Computed values

GGA-PBEsol predicts that In2BAl2N5 (space group R3m) has a harmonic mean of the directional hole effective masses of 0.515 mₑ. GGA-PBEsol predicts that rhombohedral CaZnPH (space group R-3m, #166) has a harmonic mean of the directional hole effective masses of 0.266 mₑ, an arithmetic mean of the Voigt and Reuss shear moduli of 50.35 GPa, an E<sub>VRH</sub> of 120.5 GPa, a C<sub>11</sub> of 148.3 GPa and a C<sub>12</sub> of 39.15 GPa. DFT-LDA predicts that Cs2Na3LiAs2 (space group Pm) has a harmonic mean of the directional hole effective masses of 0.949 mₑ. WC predicts that rhombohedral CaSnSe<sub>2</sub> (space group R-3m, #166) has a harmonic mean of the directional hole effective masses of 0.243 mₑ. r²SCAN gives rhombohedral Na<sub>2</sub>SrGeBr<sub>6</sub> (space group R3, #146) (remark: doubtful) a harmonic mean of the directional hole effective masses of 4.120 mₑ. rVV10 gives trigonal Mg<sub>2</sub>Al<sub>2</sub>S<sub>2</sub>Se<sub>3</sub> (space group P-3m1, #164) a harmonic mean of the directional hole effective masses of 0.528 mₑ, an arithmetic mean of the Voigt and Reuss shear moduli of 21.91 GPa, an E<sub>VRH</sub> of 55.93 GPa, a C<sub>11</sub> of 97.45 GPa and a C<sub>12</sub> of 33.65 GPa. DFT-LDA gives tetragonal Cd<sub>2</sub>PbS<sub>2</sub>Te (space group I-4m2, #119) (remark: doubtful) a harmonic mean of the directional hole effective masses of 0.568 mₑ. r²SCAN predicts that hexagonal SrCaNI (space group P-6m2, #187) has a harmonic mean of the directional hole effective masses of 4.796 mₑ. TASK predicts that rhombohedral Ba<sub>2</sub>AuAs (space group R-3m, #166) (remark: doubtful) has a harmonic mean of the directional hole effective masses of 1.509 mₑ. LAK predicts that Mg2Hg4Te3Se3 (space group P1) has a harmonic mean of the directional hole effective masses of 0.170 mₑ. DFT-LDA predicts that tetragonal ordered Ge<sub>0.75</sub>Si<sub>0.25</sub> (space group P-4m2, #115) (remark: doubtful: the gap is so narrow that the bands may be inverted) has a harmonic mean of the directional hole effective masses of 0.082 mₑ. DFT-LDA gives trigonal SrAg<sub>2</sub>S<sub>2</sub> (space group P-3m1, #164) a harmonic mean of the directional hole effective masses of 0.297 mₑ, an arithmetic mean of the Voigt and Reuss shear moduli of 26.93 GPa, an E<sub>VRH</sub> of 72.09 GPa, a C<sub>11</sub> of 120.7 GPa and a C<sub>12</sub> of 55.12 GPa. HLE17 gives trigonal SrMg<sub>5</sub>P<sub>4</sub> (space group P-3m1, #164) a harmonic mean of the directional hole effective masses of 0.418 mₑ. DFT-LDA predicts that monoclinic Sn<sub>3</sub>Ge<sub>3</sub>Se<sub>2</sub>Te<sub>4</sub> (space group Cm, #8) (remark: doubtful: the cell's symmetry or starting geometry may have kept it from a lower structure) has a harmonic mean of the directional hole effective masses of 0.183 mₑ. GGA-PBEsol predicts that trigonal MgSnTe<sub>2</sub> (space group P3m1, #156) has a harmonic mean of the directional hole effective masses of 0.585 mₑ, an arithmetic mean of the Voigt and Reuss shear moduli of 11.50 GPa, an E<sub>VRH</sub> of 31.24 GPa, a C<sub>11</sub> of 57.27 GPa and a C<sub>12</sub> of 26.13 GPa. GGA-PBEsol predicts that Na8SeO3 (space group Pm-3m) (remark: doubtful: two programs disagree under PBEsol) has a harmonic mean of the directional hole effective masses of 1.022 mₑ. r2SCAN+SOC predicts that trigonal Cd<sub>2</sub>HgZn<sub>3</sub>Se<sub>6</sub> (space group P3m1, #156) has a harmonic mean of the directional hole effective masses of 0.238 mₑ. r²SCAN gives triclinic Al<sub>7</sub>P<sub>4</sub>Sb<sub>2</sub>As (space group P1, #1) a harmonic mean of the directional hole effective masses of 0.389 mₑ, a highest Γ-point phonon frequency of the simulation cell of 424.2 cm^-1 and a mixing enthalpy with respect to R3 Al<sub>7</sub>P<sub>4</sub>Sb<sub>3</sub> and R3 Al<sub>7</sub>P<sub>4</sub>As<sub>3</sub> of 5.619 meV/atom. r²SCAN predicts that YInS2 (space group R-3m) has a harmonic mean of the directional hole effective masses of 0.315 mₑ, an arithmetic mean of the Voigt and Reuss shear moduli of 25.90 GPa, an E<sub>VRH</sub> of 65.65 GPa, a C<sub>11</sub> of 88.02 GPa and a C<sub>12</sub> of 24.34 GPa. GGA-PBEsol predicts that monoclinic BaSrSnTe<sub>3</sub> (space group C2/m, #12) (remark: doubtful) has a harmonic mean of the directional hole effective masses of 0.456 mₑ. GGA-PBEsol predicts that rhombohedral InAl<sub>4</sub>Sb<sub>3</sub>As<sub>2</sub> (space group R3m, #160) has a harmonic mean of the directional hole effective masses of 0.153 mₑ. SCAN gives cubic NbPtIn (space group F-43m, #216) (remark: doubtful) a harmonic mean of the directional hole effective masses of 0.260 mₑ. r²SCAN predicts that tetragonal Mg<sub>2</sub>AgInSe<sub>4</sub> (space group I-42m, #121) has a harmonic mean of the directional hole effective masses of 0.447 mₑ. GGA-PBEsol gives tetragonal Ca<sub>2</sub>PtSe (space group P4/mmm, #123) (remark: doubtful) a harmonic mean of the directional hole effective masses of 0.240 mₑ. HSE predicts that monoclinic Hg<sub>3</sub>Al<sub>3</sub>Sb<sub>3</sub>SO<sub>2</sub> (space group Cm, #8) (remark: doubtful) has a harmonic mean of the directional hole effective masses of 0.285 mₑ. GGA-PBEsol gives rhombohedral Li<sub>4</sub>BaP<sub>2</sub> (space group R-3m, #166) a harmonic mean of the directional hole effective masses of 0.477 mₑ, an arithmetic mean of the Voigt and Reuss shear moduli of 32.85 GPa, an E<sub>VRH</sub> of 78.09 GPa, a C<sub>11</sub> of 94.34 GPa and a C<sub>12</sub> of 18.23 GPa. GGA-PBEsol gives orthorhombic IrAsTe (space group Pca2<sub>1</sub>, #29) a harmonic mean of the directional hole effective masses of 0.336 mₑ, an arithmetic mean of the Voigt and Reuss shear moduli of 96.53 GPa, an E<sub>VRH</sub> of 240.2 GPa, a ν (Hill average) of 0.244 and an aggregate compressional wave velocity V<sub>P</sub> of 5.054 km s⁻¹. BEEF-vdW predicts that orthorhombic Na<sub>2</sub>CaCl<sub>4</sub> (space group Cmmm, #65) has a harmonic mean of the directional hole effective masses of 2.151 mₑ, an arithmetic mean of the Voigt and Reuss shear moduli of 10.81 GPa, an E<sub>VRH</sub> of 26.90 GPa, a ν (Hill average) of 0.244 and an aggregate compressional wave velocity V<sub>P</sub> of 3.987 km s⁻¹. r²SCAN predicts that rhombohedral LiInS<sub>2</sub> (space group R-3m, #166) (remark: doubtful) has a harmonic mean of the directional hole effective masses of 0.722 mₑ. r²SCAN gives tetragonal Ga<sub>5</sub>P<sub>2</sub>AsSb<sub>2</sub> (space group I-4m2, #119) a harmonic mean of the directional hole effective masses of 0.130 mₑ. r²SCAN gives trigonal LiHf<sub>2</sub>N<sub>3</sub> (space group P-3m1, #164) a harmonic mean of the directional hole effective masses of 0.770 mₑ. mTASK predicts that Na2ThAs2 (space group P-3m1) (remark: doubtful) has a harmonic mean of the directional hole effective masses of 1.177 mₑ.